Simulation summary

- AgCu₂Sn (#160), pressure: 2 GPa: PBEsol density of states within about 0.2 eV of the Fermi level 0.217 states/eV per atom
- Al3P2As (P3m1): GW (G₀W₀@PBE) calculated band gap 1.95 eV